Calculated properties

Crystal; Space group; Case; Method; Remark; Result; observed
iron trialuminide; P4₂/mnm; -; PBEsol; doubtful: the gap is so narrow that the bands may be crossed or inverted; calculated smallest direct gap 0.656 eV; -
AcLaS₄; Cm; -; vdW-DF-cx; -; calculated smallest direct gap 2.538 eV; -
Cs2ThCl6; Fm-3m; -; PBEsol; -; calculated smallest direct gap 4.901 eV; -
CdO; P63/mmc; -; HSE12; -; calculated smallest direct gap 1.781 eV; CdO (rocksalt, Fm-3m): smallest direct gap 2.35 eV (direct optical gap)
Ga6Se5S; Cm; -; HISS; -; "calculated smallest direct gap 2.352 eV; hole eff. mass (directional harmonic avg.) 0.361 m0"; -
chalcopyrite BeGeAs₂; -; (110)-oriented surface, 11.4-Å-thick slab; LDA; -; calculated smallest direct gap 0.973 eV; -
AlB3P2As2; P3m1; (11-20) surface, 6.7 Å film; HSE06; -; calculated smallest direct gap 1.633 eV; -
CuBiO₃; P2₁/c; (001)-oriented surface, 4.2-Å-thick slab; HISS; -; calculated smallest direct gap 2.693 eV; -
ordered PbS₀.₂Te₀.₈; R-3m; -; PBEsol; -; calculated smallest direct gap 0.547 eV; -
GeBi₂Se₄; R-3m; atomically thin sheet, number of layers: 1; HSE12; -; calculated smallest direct gap 1.662 eV; -
ordered PbSe₀.₄Te₀.₆; I4/mmm; (100)-oriented surface, 8.9-Å-thick slab; HSE06; -; calculated smallest direct gap 1.368 eV; -
SnGeS2Se2; P21/m; sheet, 3 layers; HISS; -; "calculated smallest direct gap 1.342 eV; hole eff. mass (directional harmonic avg.) 0.427 m0"; -
KRhTe2; P-3m1; -; r²SCAN+D3(BJ); -; calculated smallest direct gap 1.135 eV; -
tetragonal CsAgCl₂; -; (100)-oriented surface, 12.4-Å-thick slab; HSEsol; -; calculated smallest direct gap 3.973 eV; -
Ba2PbF6; Immm; (100) surface, 6.4 Å film; LDA; -; calculated smallest direct gap 4.867 eV; -
Ga₃AlPSb₃; -; (11-20) slab, slab thickness of about 8 Å, surface indexed in the ordered cell; HISS; -; calculated smallest direct gap 1.906 eV; -
BeZnSn₂As₄; I-4; (100)-oriented surface, 14.3-Å-thick slab; HSE06; -; calculated smallest direct gap 1.564 eV; -
Ca₂HgBr₆; C2/m; atomically thin sheet, 3L; HSE12s+SOC; -; "calculated smallest direct gap 3.217 eV; hole eff. mass (directional harmonic avg.) 1.119 m0"; -
niobium nitride; I4₁md; (110)-oriented surface, 7.1-Å-thick slab; HSE06; -; calculated smallest direct gap 0.525 eV; -
In₂Ga₂SSe₃; Pm; atomically thin sheet, 2L; mTASK; -; calculated smallest direct gap 2.534 eV; -
cobalt sulfarsenide; Pmn2₁; -; HSE06; -; calculated smallest direct gap 1.773 eV; -
strontium carbonate; P2₁/m; -; TPSS; -; calculated smallest direct gap 5.066 eV; -
Pb4SnSTe4; Cm; (010) surface, 9.1 Å film; HSE03; -; calculated smallest direct gap 1.204 eV; -
B₂PAs; I-42d; (110)-oriented surface, 8.2-Å-thick slab; PBEsol; -; calculated smallest direct gap 0.674 eV; -
Ge2Si5C; Cm; (010) surface, 7.3 Å film; HSEsol; -; calculated smallest direct gap 0.915 eV; -
Pb₄GeTe₅; I4; (110)-oriented surface, 21.3-Å-thick slab; HSEsol; -; calculated smallest direct gap 1.370 eV; -
Ca₂BN₂F; Pnma; (001)-oriented surface, 5.0-Å-thick slab; WC; -; calculated smallest direct gap 1.277 eV; -
ZnAlAsS; R3m; (11-20) surface, 7.8 Å film; r²SCAN+rVV10; -; calculated smallest direct gap 2.546 eV; -
KTlSe2; I4/mcm; (101) surface, 13.2 Å film; HSE06; -; calculated smallest direct gap 2.112 eV; -
Rb₂AgAuH₆; I4/mmm; (100)-oriented surface, 11.7-Å-thick slab; HISS; -; calculated smallest direct gap 4.030 eV; -
Ba2SrWO6; C2/m; -; HSE06; -; calculated smallest direct gap 4.500 eV; -
BeCd₂SeTe₂; Imm2; (010)-oriented surface, 4.3-Å-thick slab; TASK; -; calculated smallest direct gap 3.021 eV; -